Crystal, Case, Theory, Remark, Solution energy (taking up rock-salt BaO and giving off rutile TiO2) [eV per Ba]
6-cation-layer unsupported (101) slab of anatase TiO2 (space group I41/amd), "(2×1) surface supercell, unpassivated, 1 Ba_Ti + 1 V_O per 39 Å², dopants in the central layers", one-shot HSE06 on r²SCAN+rVV10 orbitals and geometries, not checked against measurements, 1.041